{"formula": "cubic GaAlY6N2", "sg": "Fm-3m", "xc": "PET-OMat-S (machine-learned potential)", "volume [Å3/atom]": 21.6}
{"formula": "KInO2", "sg": "P63/mmc", "xc": "HSE", "volume [Å3/atom]": 14.5}